Calculations on the band of the Si-O stretch of O bonded to Si and Sn (mixed with the Sn-O stretch of O bonded to Si and Sn; one mode per cell) at the reacting site before the step Sn-O-H* + HfCl4 → Sn-O-HfCl3* + HCl (earlier: SnCl4 binds at O-H and loses Cl as HCl, then H2O replaces the grafted group's Cl with OH, releasing HCl (three times)) on (101)-oriented alpha-cristobalite SiO2 with 4.9 Q3 Si-OH surface sites per nm² (1.6 nm² supercell) with DFT-PBEsol (remark: not checked against measurements) yield an infrared intensity per cell for polarization perpendicular to the surface of 300 km/mol.